Calculated properties

## orthorhombic AlGaSb₂ (Pmm2, orthorhombic), neutral Al on the Sb site (site 1 of 6), 24-atom simulation cell
DFT-HSE06 results
calculated widest gap near the Fermi level: 0.771 eV
calculated gap between filled and empty levels: 0.000 eV

## HfMoSi (P-62m), (10-10) surface, 18.2 Å film
DFT-r2SCAN results
surface energy: 2.5 J/m2